Simulation summary

DFT-PBEsol gives K<sub>3</sub>Mg<sub>2</sub>F<sub>7</sub> (space group I4/mmm) an elastic constant C<sub>13</sub> of 31.03 GPa, an elastic constant C<sub>33</sub> of 102.4 GPa, an elastic constant C<sub>44</sub> of 25.23 GPa, a ν (Hill average) of 0.260, a speed of sound (longitudinal, polycrystalline) of 5.804 km s⁻¹ and a S-wave velocity of the polycrystalline material of 3.306 km s⁻¹.

DFT-PBEsol predicts that Sc<sub>2</sub>InY<sub>3</sub>N<sub>6</sub> (space group P-3m1) has an elastic constant C<sub>13</sub> of 94.60 GPa, an elastic constant C<sub>33</sub> of 353.9 GPa, an elastic constant C<sub>44</sub> of 106.7 GPa, a ν (Hill average) of 0.235, a speed of sound (longitudinal, polycrystalline) of 7.580 km s⁻¹ and a S-wave velocity of the polycrystalline material of 4.459 km s⁻¹.

DFT-HSE06 gives Mg<sub>2</sub>InN (space group R-3m) an elastic constant C<sub>13</sub> of 13.56 GPa, an elastic constant C<sub>33</sub> of 111.8 GPa, an elastic constant C<sub>44</sub> of 12.79 GPa and a ν (Hill average) of 0.274.

DFT (LDA) gives NaScTe<sub>2</sub> (space group P-3m1) an elastic constant C<sub>13</sub> of 21.96 GPa, an elastic constant C<sub>33</sub> of 62.92 GPa, an elastic constant C<sub>44</sub> of 23.73 GPa, a ν (Hill average) of 0.248, a speed of sound (longitudinal, polycrystalline) of 3.804 km s⁻¹ and a S-wave velocity of the polycrystalline material of 2.202 km s⁻¹.

DFT-PBEsol gives Ti<sub>3</sub>Rh<sub>2</sub>Pd (space group P4/mmm) an elastic constant C<sub>13</sub> of 178.6 GPa, an elastic constant C<sub>33</sub> of 251.3 GPa, an elastic constant C<sub>44</sub> of 60.87 GPa, a largest on-site spin moment of 0.106 Bohr magnetons, a ħω_p (directional average) of 4.467 eV and an ab-plane unscreened plasma frequency of 4.631 eV.

DFT-PBEsol predicts that Li<sub>3</sub>LuBr<sub>6</sub> (space group R3) has an elastic constant C<sub>13</sub> of 15.88 GPa, an elastic constant C<sub>33</sub> of 45.28 GPa, an elastic constant C<sub>44</sub> of 11.82 GPa, a ν (Hill average) of 0.286, a speed of sound (longitudinal, polycrystalline) of 2.991 km s⁻¹ and a S-wave velocity of the polycrystalline material of 1.637 km s⁻¹.

PBEsol+D3(BJ) gives Li<sub>2</sub>SrTiO<sub>4</sub> (space group I-42m) an elastic constant C<sub>13</sub> of 52.63 GPa, an elastic constant C<sub>33</sub> of 130.0 GPa, an elastic constant C<sub>44</sub> of 33.31 GPa, a ν (Hill average) of 0.299, a speed of sound (longitudinal, polycrystalline) of 6.243 km s⁻¹ and a S-wave velocity of the polycrystalline material of 3.343 km s⁻¹.

DFT-HSE06 gives TaAgPtZn (space group I-4m2) (remark: doubtful: it relaxed to a cell whose proportions differ from the given one's by over 8%) an elastic constant C<sub>13</sub> of 186.2 GPa, an elastic constant C<sub>33</sub> of 194.3 GPa, an elastic constant C<sub>44</sub> of 84.38 GPa, a ν (Hill average) of 0.422, a speed of sound (longitudinal, polycrystalline) of 4.014 km s⁻¹ and a S-wave velocity of the polycrystalline material of 1.470 km s⁻¹.

rVV10 gives Mg<sub>2</sub>Al<sub>2</sub>S<sub>2</sub>Se<sub>3</sub> (space group P-3m1) an elastic constant C<sub>13</sub> of 16.12 GPa, an elastic constant C<sub>33</sub> of 60.70 GPa, an elastic constant C<sub>44</sub> of 12.77 GPa and a ν (Hill average) of 0.274.

DFT-PBEsol predicts that RuB (space group P-6m2) has an elastic constant C<sub>13</sub> of 177.1 GPa, an elastic constant C<sub>33</sub> of 764.4 GPa, an elastic constant C<sub>44</sub> of 177.6 GPa, a ν (Hill average) of 0.255, a speed of sound (longitudinal, polycrystalline) of 7.966 km s⁻¹ and a S-wave velocity of the polycrystalline material of 4.567 km s⁻¹.

DFT-PBEsol predicts that HgZn<sub>3</sub>Te<sub>4</sub> (space group P3m1) has an elastic constant C<sub>13</sub> of 28.05 GPa, an elastic constant C<sub>33</sub> of 93.94 GPa, an elastic constant C<sub>44</sub> of 16.77 GPa, a ν (Hill average) of 0.313, a speed of sound (longitudinal, polycrystalline) of 3.405 km s⁻¹ and a S-wave velocity of the polycrystalline material of 1.778 km s⁻¹.

BEEF-vdW predicts that PtAlO<sub>2</sub> (space group R-3m) has an elastic constant C<sub>13</sub> of 78.50 GPa, an elastic constant C<sub>33</sub> of 631.5 GPa, an elastic constant C<sub>44</sub> of 66.67 GPa, a ν (Hill average) of 0.276, a speed of sound (longitudinal, polycrystalline) of 5.966 km s⁻¹ and a S-wave velocity of the polycrystalline material of 3.320 km s⁻¹.

PBEsol+D3(BJ)-ATM+SOC gives IrSF (space group P3m1) an elastic constant C<sub>13</sub> of 35.63 GPa, an elastic constant C<sub>33</sub> of 46.00 GPa, an elastic constant C<sub>44</sub> of 23.32 GPa and a ν (Hill average) of 0.260.

DFT-HSE06 gives MgAg<sub>2</sub>SiS<sub>4</sub> (space group I-42m) an elastic constant C<sub>13</sub> of 50.78 GPa, an elastic constant C<sub>33</sub> of 79.53 GPa, an elastic constant C<sub>44</sub> of 25.16 GPa, a ν (Hill average) of 0.353, a speed of sound (longitudinal, polycrystalline) of 4.806 km s⁻¹ and a S-wave velocity of the polycrystalline material of 2.291 km s⁻¹.

DFT-PBEsol gives Al<sub>4</sub>SnSiTe<sub>2</sub> (space group I-4) an elastic constant C<sub>13</sub> of 38.16 GPa, an elastic constant C<sub>33</sub> of 76.42 GPa, an elastic constant C<sub>44</sub> of 32.54 GPa, a ν (Hill average) of 0.282, a speed of sound (longitudinal, polycrystalline) of 4.746 km s⁻¹ and a S-wave velocity of the polycrystalline material of 2.615 km s⁻¹.

DFT-PBEsol gives MoRuNi<sub>2</sub> (space group I4/mmm) an elastic constant C<sub>13</sub> of 209.9 GPa, an elastic constant C<sub>33</sub> of 378.1 GPa, an elastic constant C<sub>44</sub> of 167.8 GPa, a ħω_p (directional average) of 5.160 eV, an ab-plane unscreened plasma frequency of 5.251 eV and a c-axis Drude plasma frequency of 4.974 eV.